Simulation summary

| compound | case | theory | remark | +1/0 transition energy above the valence-band top of single-layer WS2 [eV] |
|---|---|---|---|---|
| W_Hf defect near the amorphous HfO2/1L WS2 interface | 2.3 Å into the amorphous HfO2 from interface 1, at a site bonded to 6 O | TASK | one site in one model; one charge is only metastable; the same calculation in HSE06 missed its lab check | 2.59 |